Crystal & Space group & System & Method & Remark & Result \\
\hline
Zn2PtLi & Fm-3m, #225 & (111) slab, sites: 1 & RPA, on RPBE's structures & relaxed again to a volume 8% larger than its try's & RPA adsorption energy of H -0.21 eV \\
InNi3N & Pm-3m, #221 & (100) slab, sites: 1 & RPA, on RPBE's structures & - & RPA adsorption energy of H -0.06 eV \\
AgPtMn2 & P4/mmm, #123 & (001) slab, sites: 1 & RPA, on RPBE's structures & - & RPA adsorption energy of H -0.28 eV; RPA adsorption energy of N -0.82 eV; RPA adsorption energy difference ΔE_H* − ΔE_N* 0.54 eV \\
NiSi2 & Fm-3m & (111) surface, sites: 1 & RPA, on RPBE's structures & - & RPA adsorption energy of H -0.20 eV; E_ads^RPA(CO) 0.32 eV; adsorption energy difference (H minus CO) in the random phase approximation -0.51 eV \\
L10 NiPt & P4/mmm & (101) surface, sites: 1 & RPA, on RPBE's structures & - & RPA adsorption energy of H -0.49 eV \\
YPtAs & P63/mmc & (0001) surface & RPA, on RPBE's structures & - & RPA adsorption energy of H -0.74 eV \\
Al2CuRh & Cmme, #67 & (110) slab, sites: 1 & RPA, on RPBE's structures & - & RPA adsorption energy of H -0.38 eV \\
Pt2GeSi & P21/m & (001) surface, sites: 2 & RPA, on RPBE's structures & - & RPA adsorption energy of H -0.20 eV; E_ads^RPA(CO) -0.58 eV; adsorption energy difference (H minus CO) in the random phase approximation 0.39 eV \\
Hf3C2Sb2 & R-3m & (0001) surface, sites: 1 & RPA, on RPBE's structures & - & RPA adsorption energy of H 0.91 eV; E_ads^RPA(OH) 1.55 eV; adsorption energy difference (H minus OH) in the random phase approximation -0.64 eV \\
ZnIrZr & Cmcm, #63 & (130) slab & RPA, on RPBE's structures & - & RPA adsorption energy of H -0.61 eV; E_ads^RPA(CO) -1.27 eV; adsorption energy difference (H minus CO) in the random phase approximation 0.65 eV \\
ZnPtBa2 & R3m, #160 & (0001) slab & RPA, on RPBE's structures & - & RPA adsorption energy of H -0.46 eV \\
CoRuAlSi & F-43m & (110) surface, sites: 1 & RPA, on RPBE's structures & - & RPA adsorption energy of H -0.47 eV \\